Calculated properties

1. Ta2VO6 in P42/mnm, C substituting for O (site 1 of 2), 1 in 24: hybrid DFT (HSE06) (remark: not the ground state) net spin moment of the cell 10 μB
2. Zn5STe4 in Imm2, orthorhombic: hybrid DFT (HSE06) formation energy -0.66 eV/atom
3. WTi in R3, rhombohedral, tantalum incorporated on the tungsten sublattice (12-fold site), substituted fraction x = 1/16: vdW-DF2 density of states within about 0.4 eV of the Fermi level 1.135 states/eV per atom
4. Zr2N2ClI in Pmm2: rev-vdW-DF2 volume 22.0 Å³/atom
5. AgAuTa (110) surface in P4/nmm, tetragonal, t_film = 6.0 Å: r²SCAN+SOC (remark: doubtful: it includes the strain energy of another functional's geometry) surface energy 1.77 J/m2
6. V9W4 in R-3m, neutral V vacancy (6-fold site), 52-atom cell, V-rich: PET-MAD-S 1.6 (machine-learned potential) formation energy 2.20 eV
7. AuHf4C2S in P-6m2, hexagonal, boron incorporated on the carbon sublattice, substituted fraction x = 1/8: hybrid DFT (HSE06) (remark: doubtful: it includes the strain energy of another functional's geometry) substitution energy 0.72 eV
8. Ta2Hf3S3Se7 in P3m1, trigonal, antimony incorporated on the selenium sublattice (site 4 of 7), substituted fraction x = 1/21: rVV10 density of states within about 0.4 eV of the Fermi level 0.407 states/eV per atom
9. Cr3WV2 (100) surface in Cmmm, orthorhombic, t_film = 4.1 Å: DFT (r2SCAN) work function 4.72 eV
10. Ru3Ni in P-6m2, (11-20) surface, 8.0 Å film: optB86b-vdW (remark: doubtful: it includes the strain energy of another functional's geometry) surface energy 3.45 J/m2
11. Ni2TiHfSi2 (11-20) surface in R3m, rhombohedral, t_film = 9.9 Å: GAM computed band gap 0.00 eV
12. huntite-type Al3DyB4O12: hybrid DFT (HSE06) largest spin moment on one atom 4.917 μB
13. GaRhMg in P31m, trigonal, tin incorporated on the magnesium sublattice, substituted fraction x = 1/9: PET-MAD-S 1.6 (machine-learned potential) substitution energy 0.41 eV
14. Zn7S5Te2 in Cm, monoclinic, neutral zinc vacancy (site 3 of 7), calculated in a cell of 28 atoms: r²SCAN-L (remark: doubtful: the moment doesn't fit the electron count, so bands are partly filled on this k-mesh) net spin moment of the cell 1.206 μB, largest spin moment on one atom 0.258 μB
15. Cd2GeSe4 (101) surface in I-42m, tetragonal, t_film = 15.7 Å: HISS ionization potential 6.81 eV
16. Ti5NbO12 in C2/m, monoclinic, neutral titanium vacancy (site 2 of 3), calculated in a cell of 36 atoms: HISS density of states within about 0.4 eV of the Fermi level 0.243 states/eV per atom